Task: estimate the HSE06 hybrid DFT result for a (11-20)-oriented CuNi2Ru surface (R3m) (3.8 Å thick film).
Answer: WF 4.13 eV

Q: What does DFT-LDA give for a (0001) film of AlCuMg2 (slab thickness of about 13 Å, indexed in the ordered cell, Mg atoms nearest the surface replaced with Ca)?
A: The WF is 2.22 eV.

Q: What does DFT (PBEsol) give for a (100)-oriented RhFe5 surface (C2/m) (4.3 Å thick film)?
A: The WF is 3.96 eV.

Q: What does HISS give for a (010)-oriented Ag2Te2Se surface (C2/m) (8.2 Å thick film)?
A: The WF is 5.45 eV.

Q: What does optB88-vdW give for the (110) surface of Y3PdAg2 (P4/mmm) (10.0 Å film)?
A: The WF is 3.51 eV.

Task: estimate the HSE06 hybrid DFT result for a (100)-oriented In2AgAu6 surface (P42/mnm) (13.3 Å thick film).
Answer: WF 4.45 eV

Task: estimate the r2SCAN meta-GGA result for a (110)-oriented SnNiSb surface (Pmn21) (8.7 Å thick film).
Answer: WF 4.48 eV

Q: What does MS0 give for a (110)-oriented FeVTa2 surface (Fm-3m) (8.7 Å thick film)?
A: The WF is 4.58 eV.

Q: What does HSE06 hybrid DFT give for a (0001)-oriented Al3Ir surface (P63/mmc) (11.6 Å thick film)?
A: The WF is 3.60 eV.

Task: estimate the DFT (PBEsol) result for a (010)-oriented TiZrHf2N2 surface (Amm2) (15.0 Å thick film).
Answer: WF 3.62 eV

Q: What does DFT (PBEsol) give for a (100)-oriented TiZrSi4 surface (Pmma) (10.8 Å thick film)?
A: The WF is 4.38 eV.

Task: estimate the r2SCAN+D3(BJ)+SOC result for a (001)-oriented RhLaSi surface (P213) (12.7 Å thick film).
Answer: WF 3.24 eV